| formula | functional | smallest bond length between O of the adsorbate and Ir of the surface [Å] | length of the O–C bond in the adsorbed state [Å] | length of the C–H bond in the adsorbed state [Å] |
|---|---|---|---|---|
| HCOO adsorbed on the Ir (100) facet | rev-vdW-DF2 | 2.08 | 1.27 | 1.10 |